1. low-cristobalite SiO2(101) (single-silanol coverage: 4.9 nm⁻²), band of the O-H stretch of weakly hydrogen-bonded OH bonded to Si (the higher in wavenumber of 2 such; 2 modes per cell) at the reacting site before the step O-H* + Hf(MeCp)2Me(OMe) → O-Hf(MeCp)Me(OMe)* + MeCpH, in-plane cell area of 1.6 nm²: r2SCAN+rVV10 (remark: not checked against measurements) IR intensity per cell from the dynamic dipole normal to the surface 8.9 km/mol